Computed values

compound, symmetry, case, functional, remark, result
1T-PdTe2, -, "zirconium at the palladium position (Zr_Pd), 1/9 substitution", r2SCAN meta-GGA, -, mean density of states in a window of roughly ±0.4 eV centred on E_F 0.440 states/eV per atom
Pd4Bi4TeSe3, R3, -, r2SCAN meta-GGA, -, mean density of states in a window of roughly ±0.4 eV centred on E_F 0.399 states/eV per atom; energy relative to the composition-weighted average of PdBiSe and PdBiTe in their P213 forms 8.210 meV per atom
Co3Ag2, P3m1, -, DFT-LDA, "doubtful: the run may have ended in a false, metastable or unconverged electronic or spin state", mean density of states in a window of roughly ±0.4 eV centred on E_F 0.987 states/eV per atom; DOS spin polarization near E_F -8.09 %; maximum spin magnetic moment on a single atom 1.783 μB
Zr8CuNiGa2, P422, -, r2SCAN+rVV10, -, mean density of states in a window of roughly ±0.4 eV centred on E_F 1.147 states/eV per atom; energy relative to the composition-weighted average of Zr4NiGa and Zr4CuGa in their P4/mcc forms 3.838 meV per atom